Calculated properties

* La$_{2}$PdGa$_{4}$Al$_{3}$ [#115]: DFT-r2SCAN real permittivity ε′ at 633 nm -10, imaginary relative permittivity (2nk) at 633 nm 32
* Ca$_{3}$Au$_{8}$Sn [#160]: DFT-r2SCAN real permittivity ε′ at 633 nm -9.4, imaginary relative permittivity (2nk) at 633 nm 13
* MgNbNi$_{6}$ [#123]: DFT-r2SCAN real permittivity ε′ at 633 nm -8.4, imaginary relative permittivity (2nk) at 633 nm 40
* BiPt$_{4}$Te$_{8}$ [#166]: r2SCAN+rVV10 real permittivity ε′ at 633 nm -3.5, imaginary relative permittivity (2nk) at 633 nm 21
* Mg5PdAu2Sn2 [P4/mbm]: DFT-r2SCAN real permittivity ε′ at 633 nm -23, imaginary relative permittivity (2nk) at 633 nm 15
* Ba$_{2}$Au$_{3}$AlGe$_{4}$ [#115]: DFT-r2SCAN real permittivity ε′ at 633 nm 2.4, imaginary relative permittivity (2nk) at 633 nm 16
* La2Ru2Sn [C2/c]: DFT-r2SCAN real permittivity ε′ at 633 nm 2.2, imaginary relative permittivity (2nk) at 633 nm 25
* Rh$_{2}$TaIn [#123]: DFT-r2SCAN real permittivity ε′ at 633 nm -1.1, imaginary relative permittivity (2nk) at 633 nm 21
* Cu$_{3}$Ag [#139]: DFT-r2SCAN real permittivity ε′ at 633 nm -10, imaginary relative permittivity (2nk) at 633 nm 6.0
* ScPd$_{2}$Au$_{8}$ [#12]: DFT-r2SCAN real permittivity ε′ at 633 nm -5.3, imaginary relative permittivity (2nk) at 633 nm 20
* LaTe$_{2}$ [#129]: r2SCAN+rVV10 real permittivity ε′ at 633 nm 6.3, imaginary relative permittivity (2nk) at 633 nm 3.8
* Zr4AuN2 [Cmcm]: DFT-r2SCAN real permittivity ε′ at 633 nm -0.30, imaginary relative permittivity (2nk) at 633 nm 18
* Ca$_{3}$Cu$_{2}$Zn$_{3}$ [#63]: DFT-r2SCAN real permittivity ε′ at 633 nm -12, imaginary relative permittivity (2nk) at 633 nm 13
* Cu$_{4}$MnCl$_{6}$F [#216]: r2SCAN+U real permittivity ε′ at 633 nm 3.1, imaginary relative permittivity (2nk) at 633 nm 0.09
* Ca$_{2}$IrPt$_{3}$Ga$_{4}$ [#115]: DFT-r2SCAN real permittivity ε′ at 633 nm -5.3, imaginary relative permittivity (2nk) at 633 nm 20
* Zr$_{2}$RhGa$_{2}$ [#127]: DFT-r2SCAN real permittivity ε′ at 633 nm 10, imaginary relative permittivity (2nk) at 633 nm 20
* Y$_{2}$Pd$_{3}$GaGe$_{4}$ [#115]: DFT-r2SCAN real permittivity ε′ at 633 nm 1.4, imaginary relative permittivity (2nk) at 633 nm 20
* V$_{6}$SiP [#200]: DFT-r2SCAN real permittivity ε′ at 633 nm 4.2, imaginary relative permittivity (2nk) at 633 nm 33
* La$_{2}$Au$_{4}$Zn$_{5}$ [#69]: DFT-r2SCAN real permittivity ε′ at 633 nm -4.3, imaginary relative permittivity (2nk) at 633 nm 18
* La$_{3}$Zn$_{3}$Ga$_{2}$ [#63]: DFT-r2SCAN real permittivity ε′ at 633 nm 0.15, imaginary relative permittivity (2nk) at 633 nm 25
* Mg$_{2}$Ir$_{2}$Sn [#71]: DFT-r2SCAN real permittivity ε′ at 633 nm -2.2, imaginary relative permittivity (2nk) at 633 nm 16
* PuPd [#62]: DFT-r2SCAN real permittivity ε′ at 633 nm -0.99, imaginary relative permittivity (2nk) at 633 nm 19
* W$_{3}$B [#63]: DFT-r2SCAN real permittivity ε′ at 633 nm 4.7, imaginary relative permittivity (2nk) at 633 nm 28
* Ca$_{2}$InGa [#123]: DFT-r2SCAN real permittivity ε′ at 633 nm -13, imaginary relative permittivity (2nk) at 633 nm 11
* Mg$_{3}$Au$_{4}$Sn [#229]: DFT-r2SCAN real permittivity ε′ at 633 nm -26, imaginary relative permittivity (2nk) at 633 nm 13
* YTaRh2 [P4/mmm]: DFT-r2SCAN real permittivity ε′ at 633 nm 3.4, imaginary relative permittivity (2nk) at 633 nm 22
* LaNiAuAl$_{2}$ [#129]: DFT-r2SCAN real permittivity ε′ at 633 nm -4.0, imaginary relative permittivity (2nk) at 633 nm 14
* Ba$_{2}$MgAu$_{3}$Bi$_{4}$ [#115]: r2SCAN+rVV10 real permittivity ε′ at 633 nm 4.7, imaginary relative permittivity (2nk) at 633 nm 19
* Ag$_{5}$ZnSb [#123]: DFT-r2SCAN real permittivity ε′ at 633 nm -16, imaginary relative permittivity (2nk) at 633 nm 9.2
* CoNiRh$_{4}$Ga$_{2}$ [#123]: DFT-r2SCAN real permittivity ε′ at 633 nm 3.9, imaginary relative permittivity (2nk) at 633 nm 30
* CaHfRh$_{4}$Si$_{4}$ [#123]: DFT-r2SCAN real permittivity ε′ at 633 nm -0.03, imaginary relative permittivity (2nk) at 633 nm 17
* La$_{3}$Pd$_{2}$Sb$_{4}$ [#12]: r2SCAN+rVV10 real permittivity ε′ at 633 nm 4.8, imaginary relative permittivity (2nk) at 633 nm 17